Simulation summary

The initial uptake of tricarbonyl(trimethylenemethane)ruthenium after the inhibitor trimethoxy(propyl)silane (100 Pa; a layer with a one-molecule gap in each cell wherever it stays) on bare Ru(0001) vs. methylated amorphous SiO2 standing in for SiOCH, σ(Si-CH3) = 2.8 nm⁻², σ(OH) = 1.4 nm⁻² (precursor at 10 Pa) was studied in transition-state theory on rev-vdW-DF2//r2SCAN+rVV10 (no better than guessing on published processes) (remark: this method missed its lab check on sticking probabilities; first steps on ideal surfaces, not a film's selectivity; one patch of a glass that a learned potential made; the slab may have a lower form; this approach missed its lab check on selectivity; uptake on Ru(0001) may be too high; uptake on SiOCH may be too low), where its log10 of the uptake rate ratio of Ru(0001) to SiOCH at 150 °C equals 11.3.